| crystal | symmetry | case | method | energy of formation [eV] |
|---|---|---|---|---|
| ordered In0.2Al0.8Sb | Cm | point defect V(Al)× (site 4 of 4), 30-atom simulation cell, with respect to the elemental phases | DFT-PBEsol | 1.8 |